[r2SCAN+rVV10] Ga₃AsSb₂ (space group Pmm2, No. 25), V_Sb (q = 0) (site 2 of 3), 24-site supercell, all Δμ = 0 relative to the elemental phases: defect formation energy = 3.0 eV
[PBEsol] Co₂Cu₂Al(001) surface (space group I4/mmm, No. 139), 14.2 Å slab: net magnetization = 0.3 μB per atom
[evGW0@PBEsol] Ba₂TiSnO₆ (space group Fm3̄m, No. 225): theoretical widest DOS gap near the Fermi level EF = 5.047 eV, theoretical E_LUMO − E_HOMO = 5.047 eV
[HSE06+D3(BJ)] Hf₂SnS₃Se₃ (space group P3m1, No. 156), Al_Sn, 1 out of 4 (remark: doubtful): net spin magnetic moment per cell = 0.500 μB, largest local magnetic moment (spin contribution) = 0.049 μB
[HSE06] SrPt3Ga2 (space group P6/mmm), neutral H interstitial, 36-atom cell: electronic DOS in a window of about ±0.4 eV centered on the Fermi energy = 0.229 states/eV per atom
[PBEsol] Mg5Rh6Cu (space group Immm), (001) surface, 13.0 Å film: electronic DOS in a window of about ±0.2 eV centered on the Fermi energy = 1.140 states/eV per atom
[rMS-RPBEl] Zr₅MoRh₄ (space group P4/mmm, No. 123): electronic DOS in a window of about ±0.2 eV centered on the Fermi energy = 0.798 states/eV per atom
[optPBE-vdW] Y₄RuPt₃(110) surface (space group P4/mmm, No. 123), 4.8 Å slab: electron work function = 3.2 eV
[LDA] BeHgZnTe₃(010) surface (space group Imm2, No. 44), 4.3 Å slab: CBM depth below vacuum = 3.4 eV
[PBEsol] Mn₅FeCo₆ (space group Cmmm, No. 65): electronic DOS in a window of about ±0.4 eV centered on the Fermi energy = 0.852 states/eV per atom, DOS spin polarization near EF = 62.92 %, largest local magnetic moment (spin contribution) = 2.778 μB
[r2SCAN] arsenopyrite-type FeAsTe(001) surface, 11.2 Å slab: electron work function = 4.7 eV
[PBEsol] V₄ZnGeC₂ (space group P6̄m2, No. 187): elastic stiffness c33 = 299.6 GPa, elastic stiffness c44 = 128.2 GPa, Voigt-Reuss-Hill Poisson ratio ν_VRH = 0.240, aggregate compressional wave velocity VP = 7.221 km/s, speed of sound (shear waves, polycrystal) = 4.225 km/s, Debye temperature (elastic) = 616.2 K